Computed values

crystal & method & remark & result \\
\hline
orthorhombic BaI$_2$ (001)/trigonal SrSb$_2$O$_6$ (11$\bar{2}$0) interface, fit 4 & r2SCAN+rVV10 & - & work per unit area to separate the interface into two free surfaces 0.666 J/m²; smallest cross-interface atomic separation 2.66 Å; interface dipole Δ -0.301 eV \\
fcc Cu (111)/fluorite-type PtIn$_2$ (111) interface & r2SCAN+rVV10 & - & work per unit area to separate the interface into two free surfaces 2.23 J/m²; smallest cross-interface atomic separation 2.59 Å; contact potential difference 0.490 eV \\
P42/nmc Nb4O5(100) on Fm-3m TaN(100) & r2SCAN+rVV10 & - & work per unit area to separate the interface into two free surfaces 3.26 J/m²; smallest cross-interface atomic separation 2.07 Å; contact potential difference 0.531 eV \\
cubic YSb (100)/cubic TaC (100) interface & r2SCAN+rVV10 & - & work per unit area to separate the interface into two free surfaces 1.20 J/m²; smallest cross-interface atomic separation 2.65 Å; contact potential difference 0.477 eV \\
orthorhombic GeS (100)/cubic LiCl (100) interface & r2SCAN+rVV10 & - & work per unit area to separate the interface into two free surfaces 0.250 J/m²; smallest cross-interface atomic separation 3.38 Å; interface dipole Δ -0.0689 eV \\
orthorhombic CsO (010)/tetragonal KInTe$_2$ (100) interface & r2SCAN+rVV10 & - & work per unit area to separate the interface into two free surfaces 0.241 J/m²; smallest cross-interface atomic separation 3.16 Å; interface dipole Δ -1.58 eV \\
FeB-type ZrGe (010)/cubic PbSe (100) interface & r2SCAN+rVV10 & this method failed a lab check: work of separation & work per unit area to separate the interface into two free surfaces 1.17 J/m² \\
cubic BaTe (100)/cubic RbBr (100) interface & r2SCAN+rVV10 & - & work per unit area to separate the interface into two free surfaces 0.485 J/m²; smallest cross-interface atomic separation 3.45 Å; interface dipole Δ 0.759 eV \\
hexagonal BaAgSb (0001)/hexagonal WSe$_2$ (0001) interface & r2SCAN+rVV10 & - & work per unit area to separate the interface into two free surfaces 0.433 J/m²; smallest cross-interface atomic separation 3.27 Å; interface dipole Δ -2.27 eV \\
Fm-3m BaSe(100) on I41/amd TiO2(112) & r2SCAN+rVV10 & - & work per unit area to separate the interface into two free surfaces 0.420 J/m²; smallest cross-interface atomic separation 2.46 Å; interface dipole Δ -1.26 eV \\
P2/c InTaO4(010) on P-3m1 Tm2O2S(01-11) & r2SCAN+rVV10 & - & work per unit area to separate the interface into two free surfaces 1.41 J/m²; smallest cross-interface atomic separation 2.11 Å; interface dipole Δ -0.0286 eV \\
interface between Rh (111) and scheelite-structured CaWO$_4$ (001) & r2SCAN+rVV10 & this method failed a lab check: a work of adhesion's change between two substrates & reversible work per unit area to separate the interface into two free surfaces 0.820 J/m²; W$_{ad}$ (capped at 2γ_metal) 0.822 J/m²; Young–Dupré contact angle 134 ° \\
TaN (10$\bar{1}$0) [P$\bar{6}$2m]/tetragonal TaO$_2$ (100) interface & r2SCAN+rVV10 & - & work per unit area to separate the interface into two free surfaces 5.21 J/m²; smallest cross-interface atomic separation 2.12 Å; contact potential difference 0.431 eV \\
Cmcm V2B3(010) on P4/nmm LaCuOSe(100) & r2SCAN+rVV10 & this method failed a lab check: work of separation & work per unit area to separate the interface into two free surfaces 1.95 J/m² \\
Fm-3m Cs2PtCl6(111) on Fm-3m Rb2PtCl6(111) & r2SCAN+rVV10 & - & work per unit area to separate the interface into two free surfaces 0.363 J/m²; smallest cross-interface atomic separation 3.55 Å; interface dipole Δ -0.243 eV \\
P4/mcc NbTe4(100) on Im-3m Ta(110) & r2SCAN+rVV10 & - & work per unit area to separate the interface into two free surfaces 2.28 J/m²; smallest cross-interface atomic separation 2.71 Å; contact potential difference -0.134 eV \\